{"formula": "bixbyite In2O3", "sg": "Ia-3", "case": "Os on In's site, charge +1, spin 1, on the In site with 6 O at a mean 2.18 Å, about Ci symmetry, nucleus: In with 6 O at 2.12 to 2.22 Å, 3.83 Å from the atom with the most spin, mean of 4 alike", "xc": "PBEsol on HSE06 geometries", "remark": "rough, as it's sensitive to the k-mesh; the isotropic part lacks core polarization", "isotropic hyperfine coupling constant a_iso for ¹¹⁵In [MHz]": 31.3, "anisotropic ¹¹⁵In hyperfine interaction constant b (A∥ = a + 2b) [MHz]": 0.77}
{"formula": "InP", "case": "platinum atom occupying an indium lattice site (PtIn), charge +1, spin 1, about Cs symmetry, nucleus: In with 4 P at 2.55 to 2.60 Å, 4.15 Å from the atom with the most spin, mean of 2 alike", "xc": "r2SCAN on HSE06 geometries", "remark": "the ground state is unsure; the isotropic part lacks core polarization; in a test radical the isotropic part was over 25% off the all-electron value", "isotropic hyperfine coupling constant a_iso for ¹¹⁵In [MHz]": 26.8, "anisotropic ¹¹⁵In hyperfine interaction constant b (A∥ = a + 2b) [MHz]": 4.57}